Computed values

## barium trimolybdate (BaMo3O10) (P2_1/c, monoclinic), (10-1) face
r2SCAN+U results
surface energy γ: 0.3 J m-2